Formula; Space group; Case; Theory; Density of states within about 0.4 eV of the Fermi level [states/eV per atom]
Mo₃WS₄Te₄; No. 6; -; r2SCAN+D3(BJ); 0.288
SnPbPt₁₀Si₂; No. 47; +1.8% shear, axes [100] and [010]; DFT-PBE; 0.218